First-principles data

When double perovskite Ba<sub>2</sub>ZnMoO<sub>6</sub> is calculated with r2SCAN, the mean atomic volume is 13 A^3/atom. We ran LDA on PbSnSSe (space group P4/mmm) and found that its mean atomic volume is 25 A^3/atom.